We ran r²SCAN on a neutral Ni antisite on the Fe site (Ni_Fe) (next to 4 Ni and 8 Pd) in tetragonal Fe2MnNi5Pd4 (space group P4mm, No. 99) (pure-element reservoirs, 48-atom supercell) and found that its defect formation energy is 0.70 eV.
When neutral interstitial P (P_i) in hexagonal CuNiP2Sr2 (space group P-6m2, No. 187) (pure-element reservoirs, 24-atom supercell) is calculated with r²SCAN, the defect formation energy is 0.70 eV.
When a neutral In vacancy (V_In) in rhombohedral Au4InMgSc2 (space group R-3m, No. 166) (pure-element reservoirs, 32-atom supercell) is calculated with GGA-PBEsol, the defect formation energy is 1.84 eV.
When a neutral Te vacancy (V_Te) (site 2 of 5) in triclinic Hf2Pt3Se5Te5 (space group P1, No. 1) (pure-element reservoirs, 30-atom supercell) is calculated with PET-OMat-S (machine-learned potential) (remark: doubtful: it includes the strain energy of another functional's geometry), the defect formation energy is 1.37 eV.
We ran SevenNet-l3i5 (machine-learned potential) on a neutral Sc interstitial in Ba2ScIrO6 (space group Fm-3m) (30-atom cell, from the pure elements) and found that its defect formation energy is -1.03 eV.
When a neutral Cs interstitial in Cs2SeCl6 (space group Fm-3m) (36-atom cell, from the pure elements) is calculated with HSE (remark: doubtful: it includes the strain energy of another functional's geometry), the defect formation energy is -0.66 eV.
We ran HSE on a neutral Sn vacancy (V_Sn) in monoclinic In5Sn2 (space group C2/m, No. 12) (in the indium-rich limit, using a cell of 28 atoms) (remark: doubtful: it includes the strain energy of another functional's geometry) and found that its defect formation energy is 0.21 eV.
When a neutral Si-on-Ge antisite in GeSi8C (space group Cm) (60-atom cell, from the pure elements) is calculated with GGA-PBEsol, the defect formation energy is -0.07 eV.